First-principles data

HSE06 + SOC run on BaLaAuTe₃ (Cmcm, no. 63) finished: a-axis Seebeck coefficient α_a (undoped, T = 600 K) = 28 μV/K
HSE06 + SOC run on Sb₂TeSe₂ (R3̄m, no. 166) finished: a-axis Seebeck coefficient α_a (undoped, T = 600 K) = -158 μV/K, a-axis Seebeck coefficient α_a (undoped, T = 900 K) = -96 μV/K, thermopower S (undoped, c direction, 300 K) = 301 μV/K, thermopower S (undoped, c direction, 600 K) = 204 μV/K, thermopower S (undoped, c direction, 900 K) = 134 μV/K
r2SCAN + SOC run on LaTeCl (P4/nmm, no. 129) (remark: The undoped crystal's own electrons and holes change the coefficient by 10 μV/K or more up to 10¹⁹ per cm³ at 900 K, and the second set's often at heavier doping and lower temperature too. Those values hang on the gap, and on giving electrons and holes the same relaxation time. r2SCAN usually makes a gap too narrow. HSE06 gives these bands a gap of 0.89 eV) finished: a-axis Seebeck coefficient α_a (undoped, T = 300 K) = -480 μV/K, thermopower S (undoped, c direction, 300 K) = 226 μV/K
HSE06 + SOC run on Ba₃Co(CN)₃ (P6₃/m, no. 176) finished: a-axis Seebeck coefficient α_a (undoped, T = 600 K) = -636 μV/K, a-axis Seebeck coefficient α_a (undoped, T = 900 K) = -431 μV/K, thermopower S (undoped, c direction, 600 K) = 278 μV/K, thermopower S (undoped, c direction, 900 K) = 148 μV/K